amorphous Ga-Zn oxide (Ga:Zn = 1:2), Ga atom (neighbours O at 1.82, 1.84 and 1.88 Å; nearest metal Zn at 3.02 Å; 1.88 Å from the defect) with the most spin in its sphere at an O vacancy holding one H (charge 0; as H on metal; the missing O was bonded to 1 Ga and 2 Zn; nearest metals Zn at 1.7 Å, Ga at 1.9 Å, Zn at 2.3 Å, Zn at 3.2 Å and Zn at 3.4 Å)
functional: HSE06 on r2SCAN geometries
remark: not checked against measurements; a learned potential made the glass; it may ionize in a larger cell; this method's Ga and In couplings were 30 to 70% too small in two measured radicals; the isotropic part lacks core polarization; this form is never the stable one in HSE06
isotropic ⁶⁹Ga hyperfine coupling: 2075 MHz
principal ⁶⁹Ga hyperfine value (smallest in size): 2000 MHz
principal ⁶⁹Ga hyperfine value (middle in size): 2001 MHz
principal ⁶⁹Ga hyperfine value (largest in size): 2222 MHz

amorphous 1:2:1 indium-gallium-zinc oxide, Ga atom (neighbours O at 1.88, 1.95, 1.99, 2.01 and 2.04 Å; nearest metal Ga at 2.96 Å; 1.82 Å from the defect) at an O vacancy (charge +1; the missing O was bonded to 3 Ga; nearest metals Ga at 1.8 Å, Ga at 1.9 Å, Ga at 2.2 Å, Zn at 2.8 Å and Ga at 3.5 Å)
functional: r2SCAN
remark: not checked against measurements; a learned potential made the glass; this method's Ga and In couplings were 30 to 70% too small in two measured radicals; the isotropic part lacks core polarization; this form is never the stable one in HSE06
isotropic ⁶⁹Ga hyperfine coupling: 84.0 MHz
principal ⁶⁹Ga hyperfine value (smallest in size): 69.0 MHz
principal ⁶⁹Ga hyperfine value (middle in size): 71.0 MHz
principal ⁶⁹Ga hyperfine value (largest in size): 113 MHz

non-crystalline Ga-Zn oxide of metal composition Ga:Zn = 5:1, Ga atom (neighbours O at 1.85, 1.88 and 1.90 Å; nearest metal Ga at 3.07 Å; 5.88 Å from the defect) with the most spin in its sphere at an O vacancy (charge +1; the missing O was bonded to 4 Ga; nearest metals Ga at 1.8 Å, Ga at 2.0 Å, Ga at 2.2 Å, Ga at 2.4 Å and Ga at 3.0 Å)
functional: HSE06 on r2SCAN geometries
remark: not checked against measurements; a learned potential made the glass; this method's Ga and In couplings were 30 to 70% too small in two measured radicals; the isotropic part lacks core polarization; this form is never the stable one in HSE06
isotropic ⁶⁹Ga hyperfine coupling: 3282 MHz
principal ⁶⁹Ga hyperfine value (smallest in size): 3207 MHz
principal ⁶⁹Ga hyperfine value (middle in size): 3209 MHz
principal ⁶⁹Ga hyperfine value (largest in size): 3430 MHz

non-crystalline Ga-Zn oxide of metal composition Ga:Zn = 1:1, Ga atom (neighbours O at 1.84, 1.85 and 1.89 Å; nearest metal Zn at 2.94 Å; 1.62 Å from the defect) with the most spin in its sphere at an O vacancy with one H 3.2 Å away (charge 0; as H on metal; the missing O was bonded to 2 Ga and 1 Zn; the metals nearest to the vacant site are Ga at 1.6 Å, Zn at 1.7 Å, Zn at 2.6 Å, Ga at 3.1 Å and Ga at 3.2 Å)
functional: LAK on r2SCAN geometries
remark: not checked against measurements; a learned potential made the glass; the isotropic part lacks core polarization; this form is never the stable one in HSE06
isotropic ⁶⁹Ga hyperfine coupling: 2011 MHz
principal ⁶⁹Ga hyperfine value (smallest in size): 1931 MHz
principal ⁶⁹Ga hyperfine value (middle in size): 1932 MHz
principal ⁶⁹Ga hyperfine value (largest in size): 2169 MHz

a-InGaZnO<sub>4</sub> (low density, 4.75 g/cc), Ga atom (neighbours O at 1.84, 1.86, 1.91 and 1.94 Å; nearest metal Ga at 2.81 Å; 4.01 Å from the defect) at an O vacancy with two H 3.0 Å away (charge +1; as H2; the missing O was bonded to 1 Ga and 2 Zn; the metals nearest to the vacant site are Ga at 1.8 Å, Zn at 2.6 Å, Zn at 2.8 Å, In at 3.1 Å and Ga at 3.7 Å)
functional: r2SCAN
remark: not checked against measurements; a learned potential made the glass; the structure isn't a minimum in HSE06; this method's Ga and In couplings were 30 to 70% too small in two measured radicals; the isotropic part lacks core polarization; this form is never the stable one in HSE06
isotropic ⁶⁹Ga hyperfine coupling: 33.1 MHz
principal ⁶⁹Ga hyperfine value (smallest in size): 31.7 MHz
principal ⁶⁹Ga hyperfine value (middle in size): 32.8 MHz
principal ⁶⁹Ga hyperfine value (largest in size): 34.6 MHz

non-crystalline Ga-Zn oxide of metal composition Ga:Zn = 2:1, Ga atom (neighbours O at 1.84, 1.89 and 2.14 Å; H at 1.80 Å; nearest metal Zn at 2.70 Å; 1.8 Å from the defect) with the most spin in its sphere at an O vacancy holding one H (charge 0; as H on metal; the missing O was bonded to 2 Ga and 1 Zn; nearest metals Ga at 1.8 Å, Zn at 2.0 Å, Ga at 2.4 Å, Ga at 2.6 Å and Zn at 3.2 Å)
functional: r2SCAN
remark: not checked against measurements; a learned potential made the glass; it may ionize in a larger cell; this method's Ga and In couplings were 30 to 70% too small in two measured radicals; the isotropic part lacks core polarization; this form is never the stable one in HSE06
isotropic ⁶⁹Ga hyperfine coupling: 2345 MHz
principal ⁶⁹Ga hyperfine value (smallest in size): 2279 MHz
principal ⁶⁹Ga hyperfine value (middle in size): 2286 MHz
principal ⁶⁹Ga hyperfine value (largest in size): 2471 MHz

amorphous 2:3:1 indium-gallium-zinc oxide, Ga atom (neighbours O at 1.82, 1.84 and 1.85 Å; nearest metal In at 2.96 Å; 2.19 Å from the defect) at an O vacancy with one H 4.0 Å away (charge 0; as H on metal; the missing O was bonded to 2 In and 2 Ga; the metals nearest to the vacant site are In at 1.7 Å, Zn at 1.8 Å, Ga at 2.2 Å, Ga at 3.2 Å and Ga at 3.6 Å)
functional: HSE06 on r2SCAN geometries
remark: not checked against measurements; a learned potential made the glass; it may ionize in a larger cell; this method's Ga and In couplings were 30 to 70% too small in two measured radicals; the isotropic part lacks core polarization; this form is never the stable one in HSE06
isotropic ⁶⁹Ga hyperfine coupling: 623 MHz
principal ⁶⁹Ga hyperfine value (smallest in size): 576 MHz
principal ⁶⁹Ga hyperfine value (middle in size): 583 MHz
principal ⁶⁹Ga hyperfine value (largest in size): 709 MHz

non-crystalline In-Ga oxide of metal composition In:Ga = 1:1, Ga atom (neighbours O at 1.84 and 1.92 Å; H at 1.63 Å; nearest metal In at 2.88 Å; 1.63 Å from the defect) with the most spin in its sphere at an O vacancy holding one H (charge 0; as H on metal; the missing O was bonded to 3 In and 1 Ga; nearest metals Ga at 1.7 Å, In at 2.2 Å, In at 2.7 Å, In at 2.8 Å and Ga at 3.5 Å)
functional: r2SCAN
remark: not checked against measurements; a learned potential made the glass; this method's Ga and In couplings were 30 to 70% too small in two measured radicals; the isotropic part lacks core polarization; this form is never the stable one in HSE06
isotropic ⁶⁹Ga hyperfine coupling: 2178 MHz
principal ⁶⁹Ga hyperfine value (smallest in size): 2098 MHz
principal ⁶⁹Ga hyperfine value (middle in size): 2105 MHz
principal ⁶⁹Ga hyperfine value (largest in size): 2330 MHz

non-crystalline In-Ga oxide of metal composition In:Ga = 3:1, Ga atom (neighbours O at 1.87, 1.87 and 1.93 Å; H at 1.54 Å; nearest metal In at 2.93 Å; 1.54 Å from the defect) at an O vacancy holding one H (charge 0; as H on metal; the missing O was bonded to 2 In and 1 Ga; nearest metals In at 2.0 Å, Ga at 2.2 Å, Ga at 2.9 Å, In at 3.3 Å and In at 3.6 Å)
functional: HSE06 on r2SCAN geometries
remark: not checked against measurements; a learned potential made the glass; it may ionize in a larger cell; this method's Ga and In couplings were 30 to 70% too small in two measured radicals; the isotropic part lacks core polarization; this form is never the stable one in HSE06
isotropic ⁶⁹Ga hyperfine coupling: 132 MHz
principal ⁶⁹Ga hyperfine value (smallest in size): 126 MHz
principal ⁶⁹Ga hyperfine value (middle in size): 126 MHz
principal ⁶⁹Ga hyperfine value (largest in size): 145 MHz

non-crystalline In-Ga oxide of metal composition In:Ga = 1:5, Ga atom (neighbours O at 1.78, 1.79 and 1.87 Å; nearest metal Ga at 2.73 Å; 1.78 Å from the defect) at an O vacancy with one H 3.9 Å away (charge 0; as H on metal; the missing O was bonded to 1 In and 2 Ga; the metals nearest to the vacant site are Ga at 1.8 Å, In at 1.8 Å, Ga at 2.3 Å, In at 3.3 Å and Ga at 3.5 Å)
functional: HSE06 on r2SCAN geometries
remark: not checked against measurements; a learned potential made the glass; this method's Ga and In couplings were 30 to 70% too small in two measured radicals; the isotropic part lacks core polarization; this form is never the stable one in HSE06
isotropic ⁶⁹Ga hyperfine coupling: 415 MHz
principal ⁶⁹Ga hyperfine value (smallest in size): 373 MHz
principal ⁶⁹Ga hyperfine value (middle in size): 381 MHz
principal ⁶⁹Ga hyperfine value (largest in size): 493 MHz

amorphous Ga2O3, Ga atom (neighbours O at 1.88, 1.93 and 1.94 Å; H at 1.54 Å; nearest metal Ga at 2.76 Å; 1.54 Å from the defect) at an O vacancy holding one H (charge 0; as H on metal; the missing O was bonded to 3 Ga; nearest metals Ga at 1.6 Å, Ga at 1.8 Å, Ga at 2.3 Å, Ga at 3.3 Å and Ga at 3.7 Å)
functional: HSE06 on r2SCAN geometries
remark: not checked against measurements; a learned potential made the glass; this method's Ga and In couplings were 30 to 70% too small in two measured radicals; the isotropic part lacks core polarization; this form is never the stable one in HSE06
isotropic ⁶⁹Ga hyperfine coupling: -95.0 MHz
principal ⁶⁹Ga hyperfine value (smallest in size): -57.0 MHz
principal ⁶⁹Ga hyperfine value (middle in size): -112 MHz
principal ⁶⁹Ga hyperfine value (largest in size): -115 MHz

amorphous 3:2:1 indium-gallium-zinc oxide, Ga atom (neighbours O at 1.81, 1.82 and 1.85 Å; nearest metal Zn at 2.99 Å; 1.72 Å from the defect) at an O vacancy with one H 3.3 Å away (charge 0; as H on metal; the missing O was bonded to 1 Ga and 3 Zn; the metals nearest to the vacant site are Ga at 1.7 Å, In at 1.9 Å, Zn at 2.2 Å, Ga at 3.3 Å and In at 3.8 Å)
functional: LAK on r2SCAN geometries
remark: not checked against measurements; a learned potential made the glass; the isotropic part lacks core polarization; this form is never the stable one in HSE06
isotropic ⁶⁹Ga hyperfine coupling: 804 MHz
principal ⁶⁹Ga hyperfine value (smallest in size): 751 MHz
principal ⁶⁹Ga hyperfine value (middle in size): 754 MHz
principal ⁶⁹Ga hyperfine value (largest in size): 906 MHz